Calculated properties

Q: What does PET-MAD (a learned potential) give for O$_{2}$ on Re(0001) precovered with 1/2 ML O under -3% strain?
A: The E$_{a}$ for O$_{2}$ dissociation is 0.00 eV and the O$_{2}$ dissociative adsorption energy E$_{ads}$ is -7.82 eV.